{"formula": "rhombohedral Tl6TeO12", "sg": "R-3, rhombohedral", "xc": "DFT-r2SCAN", "energy of formation [eV/atom]": -0.89}
{"formula": "WFe2Zn", "sg": "Fm-3m", "xc": "DFT-r2SCAN", "energy of formation [eV/atom]": 0.12}
{"formula": "orthorhombic ThZrGe2NbN7", "sg": "Cmm2, orthorhombic", "xc": "DFT-HSE06", "energy of formation [eV/atom]": -0.80}
{"formula": "orthorhombic TlAgCd2Te4", "sg": "Pmn21, orthorhombic", "xc": "r²SCAN+rVV10", "energy of formation [eV/atom]": -0.30}
{"formula": "tetragonal CsSr2I5", "sg": "I4/mcm, tetragonal", "xc": "DFT-HSE06", "energy of formation [eV/atom]": -1.84}
{"formula": "Sr2LaO3", "sg": "Immm", "xc": "r²SCAN+rVV10", "energy of formation [eV/atom]": -3.01}
{"formula": "tetragonal Ba2HgMoO6", "sg": "I4/m, tetragonal", "xc": "r²SCANh", "energy of formation [eV/atom]": -2.27}
{"formula": "rhombohedral Li2TiMoO6", "sg": "R3, rhombohedral", "xc": "DFT-r2SCAN", "energy of formation [eV/atom]": -2.57}
{"formula": "rhombohedral VCrMn2Fe2Ge2", "sg": "R3m, rhombohedral", "xc": "revTPSS", "energy of formation [eV/atom]": -0.27}
{"formula": "Mg4VO5", "sg": "P63/mmc", "xc": "r²SCAN+U", "energy of formation [eV/atom]": -2.86}
{"formula": "monoclinic GaPON2", "sg": "Cm, monoclinic", "xc": "DFT-r2SCAN", "energy of formation [eV/atom]": -1.00}
{"formula": "monoclinic BaB2C16", "sg": "C2/m, monoclinic", "xc": "DFT-r2SCAN", "energy of formation [eV/atom]": -0.09}
{"formula": "Th3Ni4In13", "sg": "Pm-3n", "xc": "DFT-r2SCAN", "energy of formation [eV/atom]": -0.35}
{"formula": "trigonal Ca2MgC3P2", "sg": "P-3m1, trigonal", "xc": "DFT-r2SCAN", "energy of formation [eV/atom]": -0.73}
{"formula": "HgBe4Te5", "sg": "I-4m2", "xc": "DFT-r2SCAN", "energy of formation [eV/atom]": -0.38}
{"formula": "rhombohedral ordered CsRb1.5K0.5TaO4", "sg": "R3, rhombohedral", "xc": "PBE0", "energy of formation [eV/atom]": -2.26}
{"formula": "orthorhombic KNiF5", "sg": "P212121, orthorhombic", "xc": "DFT-r2SCAN", "energy of formation [eV/atom]": -2.20}
{"formula": "LiScIrP", "sg": "F-43m", "xc": "DFT-r2SCAN", "energy of formation [eV/atom]": -0.84}
{"formula": "orthorhombic In2GeTe3", "sg": "Immm, orthorhombic", "xc": "DFT-r2SCAN", "energy of formation [eV/atom]": -0.24}
{"formula": "tetragonal ZnSnAs2 (zinc tin diarsenide)", "sg": "P-42c, tetragonal", "xc": "r²SCAN+rVV10", "energy of formation [eV/atom]": -0.25, "lab value": "ZnSnAs2 (I-42d): formation enthalpy -58.6 kJ/mol, or -0.152 eV/atom"}
{"formula": "rhombohedral NaGaSi3As2", "sg": "R3m, rhombohedral", "xc": "DFT-r2SCAN", "energy of formation [eV/atom]": -0.26}
{"formula": "Ti3Po2O10", "sg": "Pbcn", "xc": "DFT-HSE06", "energy of formation [eV/atom]": -2.27}
{"formula": "Ni2Cu5Be", "sg": "P4/mmm", "xc": "DFT-r2SCAN", "energy of formation [eV/atom]": -0.10}
{"formula": "tetragonal Si3C2S2", "sg": "P42/nmc, tetragonal", "xc": "r²SCAN+D4", "energy of formation [eV/atom]": -0.42}